| Formula | Symmetry | Case | Method | Remark | Result |
|---|---|---|---|---|---|
| HCOOH on Ir(111) in the presence of preadsorbed EtCp (1.9 ligands/nm²) | - | in-plane cell area 1.61 nm² | rev-vdW-DF2 | this method missed its lab check on clean surfaces; the clean surface's cell may differ in width; it binds differently on the clean surface | change in adsorption energy relative to the clean surface (positive = weaker binding) 0.13 eV |
| HfO2 | Pca2_1 | Zr–Ti complex (Zr_{Hf}–Ti_{Hf}), charge +1, spin 1/2, about C1 symmetry, nucleus: Hf with 7 O at 2.02 to 2.22 Å, 3.16 Å from the atom with the most spin | DD-PBE0 on HSE06 geometries | a lower, rearranged state exists; the electron may be partly the host's own | Voronoi spin population of the atom -0.005 electrons |
| decomposition of chemisorbed or physisorbed COH to surface-bound CO and H on Al/Ru-terminated RuAl(110) | - | - | RPBE//rev-vdW-DF2 | not checked against measurements | energy of reaction with all species adsorbed separately -1.18 eV |
| bare (10-10)-oriented AlN surface | - | ordered monolayer of the carboxylic acid C12H24O3 (R-COOH → RCOO* + H*, R = 11-hydroxyundecyl, H* on a surface anion), 4.32 × 10¹⁴ molecules/cm², 2 per cell | optB88-vdW on rev-vdW-DF2 geometries | this kind of calculation missed its lab check; such changes were mostly too negative | Φ_coated − Φ_uncoated (step in E_vac at zero band bending) -0.46 eV |